Calculated properties

a-InGaZnO₄ (cooling rate 270 K/ps), O atom (bonded to 2 In and 1 Ga; 3.38 Å from the defect) at an O vacancy holding one H (charge +1; as H on metal; the missing O was bonded to 1 In and 3 Zn; nearest metals Zn at 1.9 Å, Zn at 2.3 Å, In at 2.6 Å, Zn at 2.9 Å and Ga at 3.2 Å) / HSE06 on r2SCAN geometries (remark: such values missed their lab check; a learned potential made the glass; includes a lasting rearrangement of the glass) / ¹⁷O NMR quadrupolar coupling parameter C_Q: 2.48 MHz
non-crystalline SiO₂ with 4.1 surface OH groups per square nanometer, bis(ethylcyclopentadienyl)ruthenium adsorbed on a full inhibitor layer of hexamethyldisilazane (bound by SiMe3(NHSiMe3) + H* → SiC3H9* + SiC3H11N; 2.8 per nm²), less one molecule per cell,, 1.45 nm² supercell, gas pressure 10 Pa / transition-state theory on HSE06-D3(BJ)//r2SCAN+rVV10 (remark: not checked against measurements; one patch of a glass that a learned potential made; the slab has a lower form; with estimated vibrations) / log10 θ_mol,eq (fractional, non-reactive) at 250 °C: -7.3